According to r2SCAN, the (11-20) surface of TiW2CN2 (space group P-6m2) (5.7 Å film) has a specific surface energy of 3.5 J/m^2.
According to PBE, the ordered Ga$_{0.6}$Al$_{0.4}$P(11$\bar{2}$0) surface (space group No. 160) (3.9-Å-thick slab) has a VBM depth below vacuum of 5.8 eV.
At the HSE06@PBE level, Ga$_7$P$_4$As$_3$ (space group No. 146) shows a calculated largest energy gap near the Fermi level of 2.103 eV and a calculated occupied-unoccupied gap of 2.103 eV.
According to PBEsol, H$_\text{i}^{0}$ in K$_6$Si$_2$O$_7$ (space group No. 14) (30 atoms per supercell) (remark: doubtful: the moment doesn't fit the electron count, so bands are partly filled on this k-mesh) has a calculated largest energy gap near the Fermi level of 2.806 eV and a calculated occupied-unoccupied gap of 0.000 eV.
According to LDA, Se$_\text{Ge}^{0}$ in GeSc$_2$Se$_2$Te$_2$ (space group No. 160) (28 atoms per supercell, pure elements as reference) (remark: doubtful: it includes the strain energy of another functional's geometry) has a ΔE$_f$ of 0.6 eV.
At the PBE level, V$_\text{O}^{0}$ (next to 1 Ir, 1 Mo and 1 Ru) in molybdenum ruthenium iridium oxide (Mo$_2$RuIrO$_8$) (space group No. 65) (24 atoms per supercell) shows a mean outward relaxation of the nearest neighbours around the defect of -0.055 Å and a maximum change in position of a host atom of 0.259 Å.
According to PBE, PtPdGeSi (space group Pmn21) has a volume of 16 Å³/atom.
At the WC level, a neutral Al vacancy in TiAl (space group P-6m2) (36-atom cell, Ti-rich) (remark: doubtful: it includes the strain energy of another functional's geometry) shows a ΔE$_f$ of 2.1 eV.
At the PBE level, the fcc Ru(110) surface (9.3-Å-thick slab) (remark: doubtful: it includes the strain energy of another functional's geometry) shows a specific surface energy of 2.9 J/m^2.
At the PBEsol level, ordered ZnTe$_{0.25}$S$_{0.5}$Se$_{0.25}$ (space group No. 6) shows a density ρ of 4.995 g/cm³, a mean nearest-neighbour distance of 2.374 Å, an a-axis length of 6.866 Å, a cell parameter along the b axis of 3.971 Å, a c lattice constant of 6.879 Å and an angle between the a and c axes of the conventional cell of 109.4 degrees.
At the r2SCAN+D3(BJ) level, rock-salt HfC (space group No. 225) shows a DOS within ~0.4 eV of E$_F$ of 0.114 states/eV per atom.
At the r2SCAN level, a sheet of TiSe2 shows a work function φ of 5.4 eV.
According to PBEsol, Bi$_\text{Sb}^{0}$ in a sheet of SnBiSbTe$_4$ (28 atoms per supercell) has a VBM depth below vacuum of 5.1 eV.
At the LDA level, double perovskite Ba$_2$CaOsO$_6$ shows a DOS within ~0.4 eV of E$_F$ of 0.519 states/eV per atom, a spin polarization ratio near the Fermi energy of 23.55 % and a maximum local spin moment of 0.679 μ_B.
According to PET-OMat-S (machine-learned potential), Li substituting for Cd in CdAl2O4 (space group I41/amd) (1 in 4) has a substitution energy E$_{sub}$ of -0.5 eV.
According to PBE, the intermetallic CoPt$_2$Al$_2$(010) surface (space group No. 44) (3.7-Å-thick slab) has a calculated band gap of 0.0 eV.
According to PET-OMAD-S (machine-learned potential), V$_\text{P}^{0}$ in calcium copper phosphide (CaCuP) (space group No. 194) (24 atoms per supercell, pure elements as reference) has a ΔE$_f$ of 3.8 eV.
According to r2SCAN, intermetallic MnFeNi (space group No. 156) has a DOS within ~0.4 eV of E$_F$ of 1.305 states/eV per atom.
At the PBEsol level, V$_\text{F}^{0}$ (site 3 of 4) in lutetium scandium fluoride (LuSc$_2$F$_9$) (space group No. 65) (24 atoms per supercell) shows a mean outward relaxation of the nearest neighbours around the defect of -0.008 Å and a maximum change in position of a host atom of 0.327 Å.
According to r2SCAN, the ordered Mg$_{0.2}$Zn$_{0.8}$Te(11$\bar{2}$0) surface (space group No. 160) (8.7-Å-thick slab) has a calculated lowest direct bandgap of 2.440 eV.
According to PBE0@PBE, a (110)-cut slab of indium arsenide (InAs) (thickness ~9 Å, P replacing the outermost As atoms) has an EA of 3.7 eV.
According to LDA, the 2H-CuInO$_2$(11$\bar{2}$0) surface (space group No. 194) (5.0-Å-thick slab) has a VBM depth below vacuum of 5.0 eV.
According to PBE+D4, the InAl$_2$PAs$_2$(100) surface (space group No. 44) (8.2-Å-thick slab) (remark: doubtful: it includes the strain energy of another functional's geometry) has a specific surface energy of 0.9 J/m^2.
At the PBEsol level, a (11$\bar{2}$0) slab of calcium cadmium arsenide (CaCd$_2$As$_2$) (space group No. 164) (4.4-Å-thick slab) shows a VBM depth below vacuum of 4.7 eV.